titanium digermanide [No. 139] by optB86b-vdW -> density of states within about 0.2 eV of the Fermi level 0.915 states/eV per atom, mean Fermi velocity 4.222 10⁵ m/s, energy relative to the Fddd structure 172.6 meV/atom
Ag3Zn3CdSn [Pmm2], +1.6% biaxial strain in the (100) plane by rev-vdW-DF2 (remark: doubtful: the k-mesh, or the interpolation on it, may be too coarse) -> density of states within about 0.2 eV of the Fermi level 0.289 states/eV per atom